Computed values

Task: estimate the rev-vdW-DF2 on r²SCAN+rVV10 geometries result for one Mo atom on free-standing pristine monolayer 1H-WSe2 (remark: not checked against measurements; assumes that the spin changes freely; a lower state that displaces an atom of the sheet isn't counted).
Answer: barrier to pass through the sheet from its deepest site 1.04 eV

Task: estimate the rev-vdW-DF2 on r²SCAN+rVV10 geometries result for one Rh atom on free-standing monolayer 1H-MoS2 with one Mo vacancy (remark: not checked against measurements; assumes that the spin changes freely; leaving the opening costs more).
Answer: barrier to pass through the sheet from its deepest site 3.54 eV

Q: What does HSE06+rVV10 on r²SCAN+rVV10 geometries give for one Ir atom on a free-standing graphene membrane with an O-substituted one-ring nanopore (6 C atoms missing, 6 rim atoms replaced by O) (remark: not checked against measurements; assumes that the spin changes freely; a lower state that displaces an atom of the sheet isn't counted)?
A: The barrier to pass through the sheet from its deepest site is 1.79 eV.

Task: estimate the r²SCAN+rVV10 result for one Al atom on free-standing monolayer GaS with one S vacancy in the upper face (remark: not checked against measurements; a lower state that displaces an atom of the sheet isn't counted).
Answer: barrier to pass through the sheet from its deepest site 2.08 eV

Q: What does r²SCAN+rVV10 give for one Mo atom on free-standing graphene with a divacancy whose 4 rim atoms each carry one H (remark: not checked against measurements; a lower state that displaces an atom of the sheet isn't counted)?
A: The barrier to pass through the sheet from its deepest site is 3.35 eV.

Task: estimate the rev-vdW-DF2 on r²SCAN+rVV10 geometries result for isolated Hf atom on a suspended pristine 1T-SnS₂ monolayer (remark: not checked against measurements; assumes that the spin changes freely).
Answer: barrier to pass through the sheet from its deepest site 3.68 eV

Q: What does RPBE on r²SCAN+rVV10 geometries give for one Hf atom on suspended graphene with a V2 defect whose 4 dangling-bond atoms are exchanged alternately for N and O (remark: not checked against measurements; leaving the opening costs more)?
A: The barrier to pass through the sheet from its deepest site is 2.94 eV.

Q: What does RPBE on r²SCAN+rVV10 geometries give for one Ti atom on free-standing pristine monolayer 1H-WSe2 (remark: not checked against measurements; the highest hop lies on one face, not in the crossing; assumes that the spin changes freely; a lower state that displaces an atom of the sheet isn't counted)?
A: The barrier to pass through the sheet from its deepest site is 0.36 eV.

Task: estimate the rev-vdW-DF2 on r²SCAN+rVV10 geometries result for one molybdenum atom on an unsupported GaSe monolayer with one selenium vacancy on the upper side (remark: not checked against measurements; the top is a crossing of two electronic states; leaving the opening costs more).
Answer: barrier to pass through the sheet from its deepest site 4.01 eV

Q: What does rev-vdW-DF2 on r²SCAN+rVV10 geometries give for single Pd atom on unsupported 1H-phase MoTe₂ monolayer with one Mo atom removed (remark: not checked against measurements; leaving the opening costs more)?
A: The barrier to pass through the sheet from its deepest site is 2.51 eV.

Q: What does HSE06+rVV10 on r²SCAN+rVV10 geometries give for Al (single atom) / free-standing pristine 1L 1H-MoTe₂ (remark: not checked against measurements)?
A: The barrier to pass through the sheet from its deepest site is 2.46 eV.

Q: What does r²SCAN+rVV10 give for lone ruthenium atom on a free-standing one-layer 1T-TiS₂ membrane with one missing S atom in the top face (remark: not checked against measurements; a lower state that displaces an atom of the sheet isn't counted)?
A: The barrier to pass through the sheet from its deepest site is 1.62 eV.